DFT results

* ScZrTiAl (space group P4/nmm): r²SCAN average volume per atom 19.7 Å3/atom
* Zr5Cr (space group No. 12): r²SCAN average volume per atom 22.1 Å3/atom